Calculated properties

PBEsol ΔSCF on r²SCAN+rVV10 geometries predicts that a Br atom (bonded to Ti) of intact adsorbed TiBr4 on bare, unpassivated (0001) surface of the α polymorph of Al$_2$O$_3$ (coverage 0.73 per nm²) (remark: not checked against measurements; partly dissociated, with a bond stretched by over 18%) has a Br 3d5/2 binding energy shift relative to Br bonded to Ti in gas-phase TiBr$_4$ of -2.36 eV.
HSE06 ΔSCF on r²SCAN+rVV10 geometries gives a Br atom (bonded to H, and to Hf of the surface; donating an H bond to F) of intact adsorbed HBr on HfO$_2$ (amorphous, 6.7 surface F per nm²) (coverage 0.84 per nm²) (remark: not checked against measurements; one small patch, and a learned potential made the glass; the surface is metastable, as it has a lower form; at best metastable, as a reacted form is lower; a bond of the surface opens) a Br 3d5/2 binding energy shift relative to Br bonded to H in gas-phase HBr of -1.54 eV.
HSE06 ΔSCF on r²SCAN+rVV10 geometries predicts that a Br atom (no bond to the surface; accepting 3 H bonds from N) of reacted HBr (split into Br (with no bond to the surface) and H (on N)) on β-Si3N4(10-10) with 4.5 NH2 and 4.5 NH per nm² (coverage 0.76 per nm²) (remark: not checked against measurements; other products may be lower) has a Br 3d5/2 binding energy shift relative to Br bonded to H in gas-phase HBr of -5.49 eV.
r²SCAN ΔSCF on r²SCAN+rVV10 geometries gives a Br atom (bonded to Si and Co of the surface) of reacted TiBr4 (split into Br3Ti (on Co and Si) and Br (on Co and Si)) on Si-terminated bare CoSi$_2$(111) surface (outermost trilayer Si-Co-Si) (coverage 0.91 per nm²) (remark: not checked against measurements; other products may be lower) a Br 3d5/2 binding energy shift relative to Br bonded to Ti in gas-phase TiBr$_4$ (work function of the adsorbate-free surface added) of -1.61 eV, a Br 3d5/2 BE shift, initial-state part (adsorbate-free surface WF added, reference: Br bonded to Ti in gas-phase TiBr$_4$) of 0.79 eV and a Br 3d5/2 BE shift due to final-state effects, referenced to Br bound to Ti in TiBr$_4$ vapor (WF of the adsorbate-free surface added to the BE) of -2.40 eV.
HSE06 ΔSCF on r²SCAN+rVV10 geometries gives a Br atom (no bond to the surface; accepting 2 H bonds from N) of reacted HBr (split into Br (with no bond to the surface) and H (on N)) on α-cristobalite SiO$_2$(101) surface with 4.9 NH$_2$ groups per nm² (coverage 0.61 per nm²) (remark: not checked against measurements; one of several forms of this termination; the surface is metastable, as it has a lower form; other products may be lower) a Br 3d5/2 binding energy shift relative to Br bonded to H in gas-phase HBr of -5.97 eV.